DFT results

Calculations on a Cd substitutional on Mg (Cd$_{Mg}$) (site 2 of 6) in orthorhombic Mg$_4$YCu in Cmmm (1 of 32 replaced) with DFT-LDA yield a density of states within about 0.4 eV of the Fermi level of 0.504 states/eV per atom.
Calculations on S substituting for O in a sheet of GeO (1 in 16) with HSE06 hybrid DFT yield a theoretical widest gap near the Fermi level of 3.459 eV and a theoretical gap between filled and empty levels of 3.459 eV.
Calculations on the (001) surface plane of monoclinic NiCu in C2/m (7.7 Å thick film) with DFT (PBEsol) yield a mean distance to the nearest neighbour of 2.395 Å, a distance between the film's outermost nuclei of 6.965 Å and a shortest distance between two atoms of 2.370 Å.
With HSE06 hybrid DFT, we obtain for the (100) surface of Mg4ZnSe5 in I-4m2 (8.3 Å film) an ionization potential of 6.75 eV.
Calculations on the (11$\bar{2}$0) surface plane of rhombohedral VTa$_2$NbC$_4$ in R$\bar{3}$m (7.7 Å thick film) with r²SCAN+SOC yield a density of states within about 0.2 eV of the Fermi level of 0.498 states/eV per atom.
With HSE06 hybrid DFT, we obtain for the (110) surface plane of tetragonal Sc$_3$Co$_2$Pd in P4/mmm (4.4 Å thick film) a work function of 3.76 eV.
With HSE06 hybrid DFT, we obtain for the (110) surface plane of cubic BaPo (barium polonide) in Fm$\bar{3}$m (10.0 Å thick film) an ionization potential of 4.35 eV.
Calculations on a neutral B vacancy (9-fold site) in MoMn2B4 in Immm (35-atom cell, from the pure elements) with r²SCAN+rVV10 (remark: doubtful: it includes the strain energy of another functional's geometry) yield a defect formation energy of 1.26 eV.
With DFT-LDA, we obtain for rhombohedral Pd$_3$Au$_2$In$_2$ in R$\bar{3}$m a density of states within about 0.4 eV of the Fermi level of 0.348 states/eV per atom.
Calculations on the (100) surface plane of tetragonal YRh$_2$Zn$_2$ in P4/mbm (14.4 Å thick film) with HSE06 hybrid DFT yield a density of states within about 0.2 eV of the Fermi level of 0.309 states/eV per atom.
With HSE06 hybrid DFT, we obtain for the (101) surface plane of tetragonal Zr$_2$N$_2$O in I4/mmm (3.8 Å thick film) a mean distance to the nearest neighbour of 1.988 Å, a distance between the film's outermost nuclei of 1.850 Å and a shortest distance between two atoms of 1.971 Å.
With DFT (PBEsol), we obtain for Pb substituting for Cr in PdCr2Te4 in I41/amd (1 in 8) a lattice constant c of 11.08 Å, a mean distance from the doped site to its 6 nearest neighbours of 3.038 Å and a change in volume per atom of 2.659 %.
With optB88-vdW, we obtain for a neutral H interstitial (H$_{i}$) in rhombohedral Ca$_2$Pt$_3$Zn in R$\bar{3}$m (24-site supercell) a density of states within about 0.4 eV of the Fermi level of 0.348 states/eV per atom.
With r2SCAN meta-GGA, we obtain for a Ti substitutional on Cr (Ti$_{Cr}$) (site 2 of 5) in tetragonal Nb$_3$Cr$_5$N$_4$ in P4mm (1 of 20 replaced) (remark: doubtful) a substitution energy of -0.49 eV.
Calculations on a Sb substitutional on Pt (Sb$_{Pt}$) in L12 Fe$_3$Pt in Pm$\bar{3}$m (1 of 8 replaced) with DFT (PBEsol) yield a lattice constant a of 3.676 Å, a mean distance from the doped site to its 12 nearest neighbours of 2.630 Å and a change in volume per atom of 0.204 %.
With r2SCAN meta-GGA, we obtain for a S substitutional on N (S$_{N}$) (site 3 of 7) in monoclinic YSc$_5$InN$_7$ in Cm (1 of 28 replaced) a substitution energy of 0.79 eV.
With SCAN+rVV10, we obtain for trigonal La$_3$BiSe$_2$ in P$\bar{3}$m1 (remark: doubtful: it includes the strain energy of another functional's geometry) an energy of formation of -1.89 eV per atom.
With SevenNet-l3i5 (machine-learned potential), we obtain for an I substitutional on Te (I$_{Te}$) (site 1 of 2) in tetragonal In$_4$BiTe$_3$ in I4/mmm (1 of 12 replaced) a substitution energy of -0.34 eV.
With optB88-vdW, we obtain for In5NAsP2Sb in Pm (remark: doubtful: it includes the strain energy of another functional's geometry) an energy of mixing from In5NAs3Sb and In5NP3Sb in the R3m structure of 2.162 meV/atom.
Calculations on the (101) surface plane of tetragonal RhCo$_2$Ni$_2$Al$_5$ in P4/mmm (8.4 Å thick film) with r2SCAN meta-GGA yield a density of states within about 0.2 eV of the Fermi level of 0.369 states/eV per atom, a spin polarisation near the Fermi level of 6.73 % and a largest spin moment on one atom of 1.785 μB.
With r2SCAN meta-GGA, we obtain for a Rb substitutional on Ba (Rb$_{Ba}$) in tetragonal Ba$_2$NiSbO$_6$ in I4/mmm (1 of 6 replaced) a lattice constant a of 5.648 Å, a lattice constant c of 8.003 Å, a mean distance from the doped site to its 12 nearest neighbours of 2.864 Å and a change in volume per atom of -1.067 %.
With HSE06 hybrid DFT, we obtain for a Zn substitutional on In (Zn$_{In}$) in antiperovskite Ni$_3$InN (1 of 8 replaced) a density of states within about 0.4 eV of the Fermi level of 0.239 states/eV per atom.
Calculations on trigonal Mg$_3$Y$_3$IrAgCu in P3 with DFT (PBEsol) yield a density of states within about 0.4 eV of the Fermi level of 0.757 states/eV per atom.
Calculations on CsRb2Ag3AsP in R3m with TM yield a mean electron mass of 0.28 electron masses.